When the reaction Ta-O + HF → Ta-F + H-O of one molecule with one Ta-O bond in amorphous phase of Ta2O5 (at one 1.89 Å bond picked for a low product, with the attacked Ta bonded to 6 O, and the leaving O to 2 Ta at an angle of 151° to the bond, in the product) is calculated with r2SCAN+rVV10 (remark: a learned potential made the glass; other bonds change too; the molecule splits at another bond first; the attacked bond doesn't fully break), the leaving-group distance d(Ta–O_lg) at the attacked Ta is 2.07 Å, the distance from the molecule-derived F to the attacked Ta site is 2.06 Å, the distance between the F of the molecule and the transferred H is 2.94 Å and the distance between the leaving-group oxygen and the transferring hydrogen is 1.00 Å.